an extra O atom in amorphous Ti37Al27C36 (mean over cells, without zero-point energy) was studied in RPBE on rescaled r2SCAN geometries (remark: not checked against measurements; the glass itself settled at a site, which makes this unsure; a site's energy may be too low, if the glass itself settled; a most stable site has a host atom moved to another place, and a lower one may have been missed; for H in metallic glasses such barriers are mostly above the measured ones; a learned potential made the glass), where its energy barrier to diffusion E_diff equals 1.46 eV.
Within LAK + defect scattering theory, interstitial O in ZrSi (Cmcm) (remark: not checked against measurements) is found to have an average residual resistivity per at.% over crystal directions, dilute limit of 22.1 μΩ cm per at.%.
Within r2SCAN-D4//ωB97X-D3(BJ), the gas-phase dissociative electron attachment e⁻ + TiCl3(NSi2H6) → TiCl2(NSi2H6) + Cl⁻ (remark: not checked against measurements) is found to have a 0 K thermochemical limit for the reaction of 0.76 eV.
Zn at the [1-100](11-24) STGB in hcp Ru (tilt axis [1-100], boundary plane (11-24)) (one solute per 0.65 nm² of GB, occupying the Ru site that is most compressed) was studied in r2SCAN (remark: this method missed its lab check), where its segregation energy from substitutional solution in bulk ruthenium (negative when the solute is bound) equals -0.24 eV.
gaseous Sn(OMe)2 (name: dimethoxotin) was studied in ωB97X-D3(BJ), where its minimum Sn–O distance between central atom and ligand equals 1.958 Å, its center-to-ligand d_max(Sn–O) equals 1.982 Å and its O-Sn-O bond angle equals 95 degrees.
Within HSE06//r2SCAN+rVV10, the reaction HF(g) → HF(surface, split or whole) on β-Si3N4(0001) surface with initial F and NH coverages of 6.0 and 6.0 nm⁻², respectively, after uptake of 1.3 HF per nm² (1.50 nm² surface cell) (remark: not checked against measurements; a rebuilt layer, which a real surface needn't reach) is found to have an average ΔE of reaction over the coverage range from zero to the present coverage of -0.77 eV and a coverage-averaged reaction energy, 0.7 nm⁻² → this coverage of -1.34 eV.
Within RPBE//r2SCAN+rVV10, H-adsorbed NiAl(110) (θ = 8.7 H/nm², initially adsorbate-free surface) (0.92 nm² surface cell) (remark: r2SCAN+rVV10 missed its lab check on level shifts) is found to have an E_vac − E_F of 4.14 eV and a change in work function from the unmodified surface of -0.48 eV.
Within B3LYP-D4/C-PCM, the first transition state in the aqueous cleavage of the Si-O bond of Si(OH)-O at a corner of the prism Si6O9, on the edge between its two triangles, whose other corners bear H (a cluster model of SiO2) by OH⁻ (3 further explicit waters, etchant at 1 mol/L, associative path; at this point: Si-O forms and H transfer) is found to have a Si–O(leaving group) distance of 1.642 Å, a magnitude of the imaginary frequency ν‡ of 210 1/cm, a length of the forming Si–O bond of 2.513 Å and a forming bond–leaving group bond angle of 83 degrees.